Calculated properties

a free-standing (101) film of 6 cation layers cut from tetragonal (P42/nmc) HfO2 (indexed on a 3.6 × 3.6 × 5.2 Å cell, 1×2 cell, bare, doped with 2 La for Hf and 1 O vacancy per 89 Å² cell, dopants in the second cation layer) was studied in r2SCAN+rVV10 (remark: not checked against measurements; the doped film is only metastable), where its layer-resolved mean bond-vector change on doping, cation layer 1 from the dopant side equals 0.50 Å, its layer-resolved mean bond-vector change on doping, cation layer 2 from the dopant side equals 0.42 Å, its layer-resolved mean bond-vector change on doping, cation layer 3 from the dopant side equals 0.14 Å, its layer-resolved mean bond-vector change on doping, cation layer 4 from the dopant side equals 0.05 Å, its layer-resolved mean bond-vector change on doping, cation layer 5 from the dopant side equals 0.02 Å and its layer-resolved mean bond-vector change on doping, cation layer 6 from the dopant side equals 0.02 Å.
Within DLPNO-CCSD(T)/CBS//B3LYP-D4 plus ωB97M-V/SMD solvation, the aqueous exchange reaction with reactants H3PO4 + Si(OH)3(OSi(OSiH3)3) and products Si(OH)3(OP(O)(OH)2) + Si(OH)(OSiH3)3 (1 M undissociated species in pure water, implicit solvent only) (remark: checked against only a few measurements) is found to have a ΔG_rxn at 25 °C of 9.4 kJ mol⁻¹.
fluorine interstitial close to the amorphous Al2O3/amorphous InGaZn4O7 interface (in amorphous InGaZn4O7, 7.0 Å from interface 1, coordinated by 1 In and 1 Zn in charge state +1 and by 1 In and 1 Zn in charge state -1) was studied in r2SCAN (remark: one site in one model; shallow levels aren't counted; a charge that is stable in HSE06 wasn't tried in r2SCAN), where its stable charge state across the a-InGaZn4O7 band gap equals -1 e.
Ca on Ga's site in wurtzite GaN (P63mc) (charge +1, spin 1, about Cs symmetry, nucleus: Ga with 4 N at 1.94 to 1.95 Å, 4.68 Å from the atom with the most spin, mean of 2 alike) was studied in PBEsol on HSE06 geometries (remark: the isotropic part lacks core polarization), where its gallium-69 contact hyperfine constant equals -7.25 MHz and its axial hyperfine coupling constant b of ⁶⁹Ga (with A∥ = a + 2b) equals 1.05 MHz.
A defect pair of lanthanum-site hafnium and an interstitial hydrogen atom in hexagonal La2O3 (P-3m1) (+2 charge state, on the oxygen site with 4 lanthanum neighbors between 2.37 and 2.45 Å) was studied in r2SCAN (remark: such values missed their lab check, which had only other elements), where its initial-state chemical shift of the lanthanum 3d binding energy for one atom 2.8 Å from the centre of the defect, referenced to the perfect lattice equals 0.40 eV, its initial-state La 3d ΔBE referenced to the defect-free host (1 atom, distance to defect center 3.2 Å, algebraic minimum over 2 nonequivalent sites at that distance) equals 0.26 eV, its La 3d BE shift vs. defect-free bulk in the initial-state approximation (single atom 3.2 Å from the defect centre, higher-valued of 2 environments at this distance) equals 0.52 eV, its initial-state chemical shift of the lanthanum 3d binding energy for one atom 3.5 Å from the centre of the defect, referenced to the perfect lattice equals 0.20 eV and its initial-state chemical shift of the lanthanum 3d binding energy for one atom 3.8 Å from the centre of the defect, referenced to the perfect lattice equals 0.22 eV.
Within LDA + Kubo-Greenwood on PBEsol geometries, randomly distributed substitutional Ar on Al sites in AlNi (Pm-3m) (6% of Al sites, equivalent to 2.8 per 100 total lattice sites, no thermal vibrations, isotropic average) (remark: many defects may have changed form on relaxing) is found to have a ρ_0 of 30.5 μΩ cm and a concentration-normalised residual resistivity of the defects of 11 μΩ cm per % of sites.
Within TASK on r2SCAN geometries, SiGe (space group F-43m) doped with O to 1.5×10²¹ cm⁻³ (6.25% substitution of Ge) (ordered alloy, periodic array of neutral dopants, at the undoped r2SCAN lattice, site symmetry mm2, no spin-orbit coupling) (remark: not checked against measurements) is found to have a computed undoped band-gap energy E_g0 of 1.106 eV.
Within HSE06 on r2SCAN geometries, a Ga atom (bonded to 5 O; 3.15 Å from the defect) at an O vacancy with one H 2.9 Å away (charge -1; as H on metal; the missing O was bonded to 3 In and 1 Zn; the metals nearest to the vacant site are In at 1.9 Å, In at 2.1 Å, Zn at 2.2 Å, In at 2.2 Å and In at 3.6 Å) in a-InGaZnO (In:Ga:Zn = 4:1:1) (remark: such values missed their lab check; a learned potential made the glass; it may ionize in a larger cell; metals trap two of the electrons, and in HSE06 such forms are almost never as stable as charge +1) is found to have a gallium-71 quadrupolar coupling C_Q of -18.5 MHz.